According to r²SCAN+rVV10, the (10-1) C18H10Cl8CuF4N2S2 surface (space group P-1) (H termination above Cl, from the bulk band edges) has an IP of 5.6 eV.
At the r²SCAN+rVV10 with HSE06 band edges level, Li at the Cd position (LiCd) in CdAlAsSe (space group R3m) (remark: further charges may be stable) shows an E_ZPL (electron capture, initial charge 0) of 1.55 eV, a lattice reorganization energy λ (e⁻ capture, initial q = 0) of 0.55 eV, an avg. phonon energy (e⁻ capture at q = 0) of 29 meV, a Huang–Rhys factor (lower bound) for electron capture in the 0 charge state of 19.1, a classical energy barrier to non-radiative electron capture by the defect in charge state 0 of 0.44 eV and a PL peak position for radiative electron capture by the 0 charge state of 0.99 eV.
At the PBE0 level, a Li–B defect pair (LiBe–BBe) in wurtzite beryllium oxide (space group P63mc) (remark: some electrons of B_Be–Li_Be(-4) may be the host's own; B_Be–Li_Be(-4) may not be converged; B_Be–Li_Be(-6) can rearrange into a lower defect; some electrons of B_Be–Li_Be(-6) may be the host's own; B_Be–Li_Be(-6) may not be converged) shows an ε(6-/4-) − Ev of 9.79 eV.
At the r2SCAN level, a neutral Mo vacancy defect (VMo) in orthorhombic scandium molybdate (Mo-rich chemical potential, lattice site 4c, frac. coords. [0, 0.98, 0.25]) shows a formation energy without structural relaxation of 18.42 eV and a ΔM_tot of 2 μB.
At the r²SCAN with HSE06 band edges level, C on O's site in Sr3P6O6N8 (space group P-3) shows a no. of unpaired electrons for defect charge +4 of 0.00, a no. of unpaired electrons for defect charge +3 of 1, a no. of unpaired electrons for defect charge +2 of 0.00, a no. of unpaired electrons for defect charge +1 of 1, a no. of unpaired electrons for defect charge 0 of 0.00 and a no. of unpaired electrons for defect charge -1 of 1.
At the r²SCAN with HSE06 band edges level, Pd vacancy in Na2PdO2 (space group Immm) (remark: further charges may be stable) shows an emission FWHM at room temperature for hole capture in charge state -2 of 0.38 eV.
At the r2SCAN level, the (100) anti-post-perovskite V3PN surface (V3PN termination above V3PN) shows a workfunction of 3.9 eV.
At the r2SCAN level, the (010) α-PbO2-type germanium dioxide surface (space group Pbcn) (2 O termination above Ge) shows a calculated band gap energy at the crystal face of 2.33 eV.
At the r2SCAN level, the (10-10) DyPdZn surface (space group P-62m) (a half-occupied layer of Zn termination above DyPdZn) shows a workfunction of 3.7 eV.
According to HSE06, a vacancy–N defect pair (VLa–NO) in A-type lanthanum oxide (remark: N_O–v_La(+4) may not be converged; N_O(+4) may not be converged; the host may rearrange around v_La(0)) has an Eb (energy cost of separating the pair) for (N_O–Vac_La)⁴⁺ from N_O⁴⁺ + Vac_La⁰ of 5.02 eV.
According to r2SCAN, the (010) BaPdIn2 surface (space group Cmcm) (Ba termination above 2 In) has a displacement of surface barium atoms away from the middle of the slab of -0.33 angstrom.
According to r2SCAN, the (100) cubic perovskite barium titanate surface (a half-occupied layer of TiO2 termination above BaO) has an isotropic part of the surface stress tensor (positive for tension) of 1.3 N/m.